DFT results

## Co2Mn0.5Zr0.5Sn (Fm-3m, No. 225), randomly substituted solid solution
r²SCAN results
formation energy: -0.2 eV/atom

## Sb4Se3S3 (Pmc2_1, No. 26), (010) slab, terminated by S over Sb, S, Se and Sb, from the bulk band edges
r2SCAN+rVV10 results
electron affinity: 5.0 eV

## K2NiF4-type distrontium stannate (I4/mmm, No. 139), Al-on-Sn substitution
r2SCAN with HSE06 band edges results
remark: further charges may be stable
zero phonon line (electron capture at charge 0): 3.12 eV
relaxation energy (electron capture at charge 0): 1.29 eV
mean phonon energy (electron capture at charge 0): 49 meV
lower bound on the Huang Rhys factor (electron capture at charge 0): 26.1
classical barrier to nonradiative capture (electron capture at charge 0): 0.65 eV
emission peak if radiative (electron capture at charge 0): 1.83 eV

## SrPd2Al9 (I4_1/amd, No. 141), (100) slab, terminated by a half-occupied layer of SrPdAl over 2 Al
r²SCAN results
work function: 3.6 eV